{"compound": "low-density amorphous structure of InGaZnO4 at 4.75 grams per cubic centimetre", "system": "In atom (bonded to 5 O; 3.22 Å from the defect) at interstitial H (charge -1; as H on metal; nearest metals Ga at 1.7 Å, In at 2.0 Å, In at 2.4 Å, In at 3.2 Å and Ga at 3.4 Å)", "method": "r2SCAN meta-GGA", "remark": "such values missed their lab check, which had only other elements; a learned potential made the glass; usually not the lowest form at this charge", "quadrupole coupling C_Q of ¹¹⁵In [MHz]": -100, "field-gradient asymmetry η": 0.79}